Computed values

Task: estimate the transition-state theory on HSE06-D3(BJ)//r²SCAN+rVV10 result for the etch step (*O)3SiH + HF(g) → (*O)2SiHF + *OH (HF breaking the Si-O back bond) on α-cristobalite SiO2(101) with 4.9 Si-H per nm² (lateral cell size: 1.63 nm²) (remark: r2SCAN+rVV10 missed its lab check on barriers).
Answer: log10 of the rate of crossing the barrier in s⁻¹ (from the gas at 1 Torr, per free site, 25 °C) -12.9, log10 of the rate of crossing the barrier in s⁻¹ (from the gas at 1 Torr, per free site, 250 °C) -6.3, log10 of the rate of crossing the barrier in s⁻¹ (from the gas at 1 Torr, per free site, 600 °C) -2.7, log10 of the rate constant of crossing the barrier in s⁻¹ (from the adsorbed state, 25 °C) -7.3 and log10 of the rate constant of crossing the barrier in s⁻¹ (from the adsorbed state, 250 °C) 0.9

Q: What does transition-state theory on RPBE//r²SCAN+rVV10 give for the etch step (*Ge)2(*SiH)GeH + NF2(g) → (*Ge)2(*SiH)Ge• + NHF2(g) (NF2• taking H) on (2×1)-reconstructed Si₀.₅Ge₀.₅(100) surface with each dimer atom terminated by one hydrogen atom (lateral cell size: 1.22 nm²) (remark: r2SCAN+rVV10 missed its lab check on barriers; one random arrangement of the alloy; semilocal DFT tends to lower or remove radicals' barriers)?
A: The log10 of the rate of crossing the barrier in s⁻¹ (from the gas at 1 Torr, per free site, 25 °C) is -3.0, the log10 of the rate of crossing the barrier in s⁻¹ (from the gas at 1 Torr, per free site, 250 °C) is -0.6 and the log10 of the rate of crossing the barrier in s⁻¹ (from the gas at 1 Torr, per free site, 600 °C) is 0.9.

Q: What does transition-state theory on HSE06-D3(BJ)//r²SCAN+rVV10 with a ωB97M-V cluster correction give for the reaction Ge2H6(g) → Ge2H5* + H* (dissociative adsorption) at the two atoms of one dimer (bare Si and bare Si) on otherwise passivated Si(001)-(2×1):Cl surface (computational cell spanning 2.36 nm^2) (remark: r2SCAN+rVV10 missed its lab check on barriers)?
A: The log10 of the rate of crossing the barrier in s⁻¹ (from the gas at 1 Torr, per free site, 400 °C) is 4.5, the log10 of the rate of crossing the barrier in s⁻¹ (from the gas at 1 Torr, per free site, 600 °C) is 3.9, the log10 of the rate of crossing the barrier in s⁻¹ (from the gas at 1 Torr, per free site, 800 °C) is 3.6, the log10 of the rate of crossing the barrier in s⁻¹ (from the gas at 1 Torr, per free site, 1000 °C) is 3.4, the log10 of the rate constant of crossing the barrier in s⁻¹ (from the adsorbed state, 400 °C) is 9.9 and the log10 of the rate constant of crossing the barrier in s⁻¹ (from the adsorbed state, 600 °C) is 10.6.